Calculated properties

| formula | system | method | remark | result |
|---|---|---|---|---|
| dehydrated a-SiO2 (1.4 free OH nm⁻², strained and exposed Si) | tetrakis(dimethylamido)hafnium adsorbed on a full inhibitor layer of aniline (bound by aniline → C6H6N* + H*; 1.4 per nm²), surface cell area 1.45 nm², p = 10 Pa | transition-state theory on HSE06-D3(BJ)//r2SCAN+rVV10 | not checked against measurements; one patch of a glass that a learned potential made; the slab has a lower form; with estimated vibrations | log10 of the equilibrium fractional coverage by the intact molecule at 250 °C, ignoring reactions -1.6 |
| bare TiN(100) | W(CO)6 adsorbed on a full inhibitor layer of aniline (bound by aniline → C6H6N* + ½ H2; 4.5 per nm²), 1.78 nm² cell, gas at 10 Pa | transition-state theory on optB88-vdW//r2SCAN+rVV10 | not checked against measurements; its electronic state is in doubt; with estimated vibrations | log10 of the equilibrium fractional coverage by the intact molecule at 250 °C, ignoring reactions -9.5 |
| aminated monoclinic HfO2(001) with 3.8 × 10¹⁴ cm⁻² bridging NH2 and 3.8 × 10¹⁴ cm⁻² bridging OH | MoO2Cl2 adsorbed on a full inhibitor layer of aniline (bound by aniline + NH2* → C6H6N* + NH3; 3.8 per nm²), surface cell area 1.06 nm², p = 10 Pa | transition-state theory on r2SCAN+rVV10 | not checked against measurements; the slab has a lower form; with estimated vibrations | log10 of the equilibrium fractional coverage by the intact molecule at 400 °C, ignoring reactions -8.8 |